Relaxed structures from a DFT study of GaSb (F-43m); in shear on (001) along [100]

They can include metastable forms, forms that only their symmetry keeps from distorting, and reference structures, such as a clean host or a free molecule. Many lattices were held, and may come from another functional.

The crystal (GaSb), relaxed in r2SCAN with its shear strain held at 1.4% and its other strains free:
{"group": "C2", "cell": {"a": 6.135, "b": 6.135, "c": 4.308, "beta": 134.59}, "sites": [["Ga", "2a", 0, 0.001, 0], ["Sb", "2b", 0, 0.749, 0.5]]}

The crystal (GaSb), relaxed in r2SCAN with its shear strain held at 3.5% and its other strains free:
{"group": "C2", "cell": {"a": 6.132, "b": 6.133, "c": 4.265, "beta": 133.93}, "sites": [["Ga", "2a", 0, 0.0024, 0], ["Sb", "2b", 0, 0.7476, 0.5]]}

The crystal (GaSb), relaxed in r2SCAN with its shear strain held at 7% and its other strains free:
{"group": "C2", "cell": {"a": 6.127, "b": 6.12, "c": 4.198, "beta": 132.74}, "sites": [["Ga", "2a", 0, 0.0048, 0], ["Sb", "2b", 0, 0.7452, 0.5]]}

The crystal (GaSb), relaxed in r2SCAN with its shear strain held at 10.5% and its other strains free:
{"group": "C2", "cell": {"a": 6.118, "b": 6.106, "c": 4.136, "beta": 131.44}, "sites": [["Ga", "2a", 0, 0.0073, 0], ["Sb", "2b", 0, 0.7427, 0.5]]}

The crystal (GaSb), relaxed in r2SCAN with its shear strain held at 14% and its other strains free:
{"group": "C2", "cell": {"a": 6.103, "b": 6.084, "c": 4.078, "beta": 130.01}, "sites": [["Ga", "2a", 0, 0.0098, 0], ["Sb", "2b", 0, 0.7402, 0.5]]}

The crystal (GaSb), relaxed in r2SCAN with its shear strain held at 17.5% and its other strains free:
{"group": "C2", "cell": {"a": 6.083, "b": 6.062, "c": 4.023, "beta": 128.5}, "sites": [["Ga", "2a", 0, 0.0126, 0], ["Sb", "2b", 0, 0.7374, 0.5]]}

The crystal (GaSb), relaxed in r2SCAN with its shear strain held at 21% and its other strains free:
{"group": "C2", "cell": {"a": 6.062, "b": 6.03, "c": 3.967, "beta": 126.98}, "sites": [["Ga", "2a", 0, 0.0163, 0], ["Sb", "2b", 0, 0.7337, 0.5]]}

The crystal (GaSb), relaxed in r2SCAN with its shear strain held at 28% and its other strains free:
{"group": "C2", "cell": {"a": 6.033, "b": 5.954, "c": 3.847, "beta": 124.12}, "sites": [["Ga", "2a", 0, 0.0256, 0], ["Sb", "2b", 0, 0.7244, 0.5]]}

The crystal (GaSb), relaxed in r2SCAN with its shear strain held at 31.5% and its other strains free:
{"group": "C2", "cell": {"a": 6.05, "b": 5.935, "c": 3.754, "beta": 123.26}, "sites": [["Ga", "2a", 0, 0.0333, 0], ["Sb", "2b", 0, 0.7167, 0.5]]}

The crystal (GaSb), relaxed in r2SCAN with its shear strain held at 24.5% and its other strains free:
{"group": "C2", "cell": {"a": 6.044, "b": 5.992, "c": 3.912, "beta": 125.48}, "sites": [["Ga", "2a", 0, 0.0203, 0], ["Sb", "2b", 0, 0.7297, 0.5]]}

The crystal (GaSb), relaxed in PBEsol with its shear strain held at 1.4% and its other strains free:
{"group": "C2", "cell": {"a": 6.112, "b": 6.112, "c": 4.292, "beta": 134.59}, "sites": [["Ga", "2a", 0, 0.001, 0], ["Sb", "2b", 0, 0.749, 0.5]]}

The crystal (GaSb), relaxed in PBEsol with its shear strain held at 3.5% and its other strains free:
{"group": "C2", "cell": {"a": 6.11, "b": 6.109, "c": 4.249, "beta": 133.93}, "sites": [["Ga", "2a", 0, 0.0026, 0], ["Sb", "2b", 0, 0.7474, 0.5]]}

The crystal (GaSb), relaxed in PBEsol with its shear strain held at 7% and its other strains free:
{"group": "C2", "cell": {"a": 6.103, "b": 6.099, "c": 4.181, "beta": 132.74}, "sites": [["Ga", "2a", 0, 0.0053, 0], ["Sb", "2b", 0, 0.7447, 0.5]]}

The crystal (GaSb), relaxed in PBEsol with its shear strain held at 10.5% and its other strains free:
{"group": "C2", "cell": {"a": 6.089, "b": 6.084, "c": 4.117, "beta": 131.42}, "sites": [["Ga", "2a", 0, 0.008, 0], ["Sb", "2b", 0, 0.742, 0.5]]}

The crystal (GaSb), relaxed in PBEsol with its shear strain held at 14% and its other strains free:
{"group": "C2", "cell": {"a": 6.072, "b": 6.063, "c": 4.058, "beta": 130.0}, "sites": [["Ga", "2a", 0, 0.0109, 0], ["Sb", "2b", 0, 0.7391, 0.5]]}

The crystal (GaSb), relaxed in PBEsol with its shear strain held at 17.5% and its other strains free:
{"group": "C2", "cell": {"a": 6.056, "b": 6.03, "c": 3.998, "beta": 128.58}, "sites": [["Ga", "2a", 0, 0.0147, 0], ["Sb", "2b", 0, 0.7353, 0.5]]}

The crystal (GaSb), relaxed in PBEsol with its shear strain held at 21% and its other strains free:
{"group": "C2", "cell": {"a": 6.045, "b": 5.982, "c": 3.94, "beta": 127.17}, "sites": [["Ga", "2a", 0, 0.0189, 0], ["Sb", "2b", 0, 0.7311, 0.5]]}

The crystal (GaSb), relaxed in PBEsol with its shear strain held at 24.5% and its other strains free:
{"group": "C2", "cell": {"a": 6.034, "b": 5.934, "c": 3.876, "beta": 125.81}, "sites": [["Ga", "2a", 0, 0.0241, 0], ["Sb", "2b", 0, 0.7259, 0.5]]}

The crystal (GaSb), relaxed in PBEsol with its shear strain held at 28% and its other strains free:
{"group": "C2", "cell": {"a": 6.049, "b": 5.881, "c": 3.802, "beta": 124.78}, "sites": [["Ga", "2a", 0, 0.0309, 0], ["Sb", "2b", 0, 0.7191, 0.5]]}

The crystal (GaSb), relaxed in PBEsol with its shear strain held at 22.61% and its other strains free:
{"group": "C2", "cell": {"a": 6.036, "b": 5.963, "c": 3.91, "beta": 126.52}, "sites": [["Ga", "2a", 0, 0.0212, 0], ["Sb", "2b", 0, 0.7288, 0.5]]}

The crystal (GaSb), relaxed in RPBE with its shear strain held at 1.4% and its other strains free:
{"group": "C2", "cell": {"a": 6.282, "b": 6.284, "c": 4.413, "beta": 134.57}, "sites": [["Ga", "2a", 0, 0.001, 0], ["Sb", "2b", 0, 0.749, 0.5]]}

The crystal (GaSb), relaxed in RPBE with its shear strain held at 3.5% and its other strains free:
{"group": "C2", "cell": {"a": 6.282, "b": 6.282, "c": 4.368, "beta": 133.94}, "sites": [["Ga", "2a", 0, 0.0022, 0], ["Sb", "2b", 0, 0.7478, 0.5]]}

The crystal (GaSb), relaxed in RPBE with its shear strain held at 7% and its other strains free:
{"group": "C2", "cell": {"a": 6.274, "b": 6.278, "c": 4.298, "beta": 132.75}, "sites": [["Ga", "2a", 0, 0.0046, 0], ["Sb", "2b", 0, 0.7454, 0.5]]}

The crystal (GaSb), relaxed in RPBE with its shear strain held at 10.5% and its other strains free:
{"group": "C2", "cell": {"a": 6.266, "b": 6.263, "c": 4.234, "beta": 131.45}, "sites": [["Ga", "2a", 0, 0.0068, 0], ["Sb", "2b", 0, 0.7432, 0.5]]}

The crystal (GaSb), relaxed in RPBE with its shear strain held at 14% and its other strains free:
{"group": "C2", "cell": {"a": 6.248, "b": 6.251, "c": 4.174, "beta": 130.02}, "sites": [["Ga", "2a", 0, 0.0093, 0], ["Sb", "2b", 0, 0.7407, 0.5]]}

The crystal (GaSb), relaxed in RPBE with its shear strain held at 17.5% and its other strains free:
{"group": "C2", "cell": {"a": 6.223, "b": 6.237, "c": 4.118, "beta": 128.47}, "sites": [["Ga", "2a", 0, 0.0119, 0], ["Sb", "2b", 0, 0.7381, 0.5]]}

The crystal (GaSb), relaxed in RPBE with its shear strain held at 21% and its other strains free:
{"group": "C2", "cell": {"a": 6.19, "b": 6.229, "c": 4.06, "beta": 126.85}, "sites": [["Ga", "2a", 0, 0.0148, 0], ["Sb", "2b", 0, 0.7352, 0.5]]}

The crystal (GaSb), relaxed in RPBE with its shear strain held at 28% and its other strains free:
{"group": "C2", "cell": {"a": 6.114, "b": 6.224, "c": 3.916, "beta": 123.78}, "sites": [["Ga", "2a", 0, 0.0239, 0], ["Sb", "2b", 0, 0.7261, 0.5]]}

The crystal (GaSb), relaxed in RPBE with its shear strain held at 26.25% and its other strains free:
{"group": "C2", "cell": {"a": 6.127, "b": 6.219, "c": 3.959, "beta": 124.44}, "sites": [["Ga", "2a", 0, 0.0211, 0], ["Sb", "2b", 0, 0.7289, 0.5]]}

The crystal (GaSb), relaxed in RPBE with its shear strain held at 24.5% and its other strains free:
{"group": "C2", "cell": {"a": 6.147, "b": 6.223, "c": 3.995, "beta": 125.22}, "sites": [["Ga", "2a", 0, 0.0187, 0], ["Sb", "2b", 0, 0.7313, 0.5]]}

The crystal (GaSb), relaxed in RPBE with its shear strain held at 22.75% and its other strains free:
{"group": "C2", "cell": {"a": 6.17, "b": 6.221, "c": 4.03, "beta": 126.03}, "sites": [["Ga", "2a", 0, 0.0166, 0], ["Sb", "2b", 0, 0.7334, 0.5]]}
